Computed values

Task: estimate the r2SCAN+rVV10 with HSE06 band edges result for an orthorhombic InVO4(011)/hexagonal ZnO(11-20) heterostructure.
Answer: valence offset (film less substrate) -0.955 eV and conduction offset (film less substrate) 1.17 eV

Q: What does r2SCAN+rVV10 with HSE06 band edges give for Fm-3m LiBr(100) on R-3m RbLaO2(10-14)?
A: The valence offset (film less substrate) is -0.234 eV and the conduction offset (film less substrate) is 1.15 eV.

Q: What does r2SCAN+rVV10 with HSE06 band edges give for an orthorhombic MgGeN2(100)/trigonal CaMg2N2(10-11) heterostructure?
A: The valence offset (film less substrate) is -1.04 eV and the conduction offset (film less substrate) is -0.182 eV.

Task: estimate the r2SCAN+rVV10 with HSE06 band edges result for a hexagonal BN(0001)/SiC(110) (F-43m) heterostructure.
Answer: valence offset (film less substrate) -0.365 eV and conduction offset (film less substrate) 2.93 eV

Q: What does r2SCAN+rVV10 with HSE06 band edges give for P42/mnm GeO2(110) on P-4m2 AlInP2(100) [zincblende (110)]?
A: The valence offset (film less substrate) is -2.30 eV and the conduction offset (film less substrate) is -0.741 eV.

Q: What does r2SCAN+rVV10 with HSE06 band edges give for a cubic NaBr(110)/tetragonal Na2HgO2(001) heterostructure, lattice match 3?
A: The valence offset (film less substrate) is -1.14 eV and the conduction offset (film less substrate) is 1.41 eV.

Q: What does r2SCAN+rVV10 with HSE06 band edges give for P42/nmc HfO2(100) on Pnna GeAsSe(001), fit 2?
A: The valence offset (film less substrate) is -1.17 eV and the conduction offset (film less substrate) is 2.85 eV.

Q: What does r2SCAN+rVV10 with HSE06 band edges give for a cubic LiBr(100)/orthorhombic Rh2O3(100) heterostructure?
A: The valence offset (film less substrate) is -1.59 eV and the conduction offset (film less substrate) is 1.98 eV.

Task: estimate the r2SCAN+rVV10 with HSE06 band edges result for a cubic GaSb(110)/cubic Bi2Sn2O7(110) heterostructure.
Answer: valence offset (film less substrate) 2.60 eV and conduction offset (film less substrate) -0.298 eV

Task: estimate the r2SCAN+rVV10 with HSE06 band edges result for a tetragonal AgAlSe2(101)/chalcopyrite CuAlTe2(110) heterostructure.
Answer: valence offset (film less substrate) -0.764 eV and conduction offset (film less substrate) -0.563 eV

Q: What does r2SCAN+rVV10 with HSE06 band edges give for a cubic BaSnO3(100)/tetragonal ThOTe(001) heterostructure, lattice match 2?
A: The valence offset (film less substrate) is -1.09 eV and the conduction offset (film less substrate) is 0.952 eV.

Task: estimate the r2SCAN+rVV10 with HSE06 band edges result for F-43m AlP(110) on I-42d CuAlS2(110), fit 2.
Answer: valence offset (film less substrate) 0.293 eV and conduction offset (film less substrate) -0.578 eV

Q: What does r2SCAN+rVV10 with HSE06 band edges give for Fm-3m NaCl(100) on Cmc21 Bi2SiO5(110), fit 3?
A: The valence offset (film less substrate) is -1.01 eV and the conduction offset (film less substrate) is 1.93 eV.

Task: estimate the r2SCAN+rVV10 with HSE06 band edges result for Fm-3m PbTe(110) on P213 RuSi(110), fit 2.
Answer: valence offset (film less substrate) -0.560 eV and conduction offset (film less substrate) -0.871 eV

Q: What does r2SCAN+rVV10 with HSE06 band edges give for a scheelite CaWO4(101)/monoclinic LaNbO4(110) heterostructure?
A: The valence offset (film less substrate) is -0.978 eV and the conduction offset (film less substrate) is -0.658 eV.

Task: estimate the r2SCAN+rVV10 with HSE06 band edges result for Fm-3m NaF(100) on Pnma Zr3N4(100).
Answer: valence offset (film less substrate) -4.86 eV and conduction offset (film less substrate) 2.02 eV

Task: estimate the r2SCAN+rVV10 with HSE06 band edges result for P4/nmm LaOCl(001) on I4mm Pb2ZrTiO6(110) [perovskite (100)].
Answer: valence offset (film less substrate) -2.70 eV

Q: What does r2SCAN+rVV10 with HSE06 band edges give for Pnma LaYO3(100) on R-3m KErS2(10-14) (remark: 4f levels left out)?
A: The valence offset (film less substrate) is -1.26 eV and the conduction offset (film less substrate) is 1.90 eV.

Q: What does r2SCAN+rVV10 with HSE06 band edges give for Fm-3m KI(110) on R-3c IrF3(10-14), fit 2?
A: The valence offset (film less substrate) is -0.523 eV and the conduction offset (film less substrate) is 0.958 eV.

Task: estimate the r2SCAN+rVV10 with HSE06 band edges result for P-4m2 Si3Ge(210) [diamond structure (310)] on Fm-3m SrS(100).
Answer: valence offset (film less substrate) 1.66 eV and conduction offset (film less substrate) -0.936 eV

Task: estimate the r2SCAN+rVV10 with HSE06 band edges result for a cubic NaF(100)/zircon-type GdVO4(110) heterostructure (remark: 4f levels left out).
Answer: valence offset (film less substrate) -1.76 eV and conduction offset (film less substrate) 2.61 eV

Task: estimate the r2SCAN+rVV10 with HSE06 band edges result for a cubic NaCl(110)/cubic IrP3(110) heterostructure, lattice match 2.
Answer: valence offset (film less substrate) -4.84 eV and conduction offset (film less substrate) 1.15 eV

Task: estimate the r2SCAN+rVV10 with HSE06 band edges result for a zinc-blende ZnTe(110)/tetragonal InGaSb2(112) [zincblende (110)] heterostructure.
Answer: valence offset (film less substrate) -0.760 eV and conduction offset (film less substrate) 1.16 eV

Task: estimate the r2SCAN+rVV10 with HSE06 band edges result for a trigonal ZrS2(0001)/cubic ZrO2(111) heterostructure, lattice match 2.
Answer: valence offset (film less substrate) 1.23 eV and conduction offset (film less substrate) -2.09 eV

Task: estimate the r2SCAN+rVV10 with HSE06 band edges result for a tetragonal MgF2(101)/hexagonal LaBr3(10-10) heterostructure.
Answer: valence offset (film less substrate) -3.47 eV and conduction offset (film less substrate) 1.76 eV

Task: estimate the r2SCAN+rVV10 with HSE06 band edges result for a cubic RbCaF3(100)/tetragonal Rb2CaH4(001) heterostructure.
Answer: valence offset (film less substrate) -3.83 eV and conduction offset (film less substrate) 0.456 eV

Q: What does r2SCAN+rVV10 with HSE06 band edges give for a cubic CaS(100)/orthorhombic SrSnO3(010) heterostructure?
A: The valence offset (film less substrate) is 1.76 eV and the conduction offset (film less substrate) is 1.58 eV.

Task: estimate the r2SCAN+rVV10 with HSE06 band edges result for a cubic NaF(100)/tetragonal PrOI(001) heterostructure (remark: 4f levels left out).
Answer: valence offset (film less substrate) -1.61 eV and conduction offset (film less substrate) 2.91 eV

Task: estimate the r2SCAN+rVV10 with HSE06 band edges result for a trigonal MgCl2(0001)/rhombohedral B6As(0001) heterostructure.
Answer: valence offset (film less substrate) -2.26 eV and conduction offset (film less substrate) 1.35 eV

Task: estimate the r2SCAN+rVV10 with HSE06 band edges result for a cubic LiCl(100)/orthorhombic CsS(101) heterostructure, lattice match 2.
Answer: valence offset (film less substrate) -4.05 eV and conduction offset (film less substrate) 1.14 eV

Task: estimate the r2SCAN+rVV10 with HSE06 band edges result for an orthorhombic perovskite NaMgF3(010)/orthorhombic NaAlF4(010) heterostructure.
Answer: valence offset (film less substrate) 1.13 eV and conduction offset (film less substrate) 1.45 eV

Task: estimate the r2SCAN+rVV10 with HSE06 band edges result for a trigonal SiO2(10-10)/orthorhombic Gd3GaO6(110) heterostructure (remark: 4f levels left out).
Answer: valence offset (film less substrate) -2.04 eV and conduction offset (film less substrate) 0.498 eV